DFT results

| crystal | symmetry | system | method | result |
|---|---|---|---|---|
| CsLaIn2I6 | R3 | -0.8% biaxial strain in the (0001) plane | DFT (PBEsol) | lowest zone-centre optic mode frequency (negative when imaginary) 19.36 cm-1; average electronic part of the relative permittivity 4.758; n∞ (orientational average) 2.181 |
| L11 PtCu | R-3m | +1.5% biaxial strain in the (11-20) plane | HSE06 hybrid DFT | lowest zone-centre optic mode frequency (negative when imaginary) 96.67 cm-1 |
| Lu3S8Y | P1 | using the YSc3S8 cell parameters | DFT (PBEsol) | lowest zone-centre optic mode frequency (negative when imaginary) 56.41 cm-1; average electronic part of the relative permittivity 8.045; n∞ (orientational average) 2.836 |
| VMnGa2 | F-43m | - | SG4 | lowest zone-centre optic mode frequency (negative when imaginary) 147.2 cm-1 |
| Ge6SSe2Te3 | C2 | using the Sn6Se2Te3S cell parameters | r2SCAN meta-GGA | lowest zone-centre optic mode frequency (negative when imaginary) -84.68 cm-1 |
| Ba4CaTe5 | I4/mmm | - | r2SCAN meta-GGA | lowest zone-centre optic mode frequency (negative when imaginary) 27.00 cm-1 |
| PtSe | R3m | +1% biaxial strain in the (0001) plane | DFT (PBEsol) | lowest zone-centre optic mode frequency (negative when imaginary) 78.65 cm-1 |
| Cd3MgSeTe3 | Pmm2 | - | DFT (PBEsol) | lowest zone-centre optic mode frequency (negative when imaginary) 32.59 cm-1 |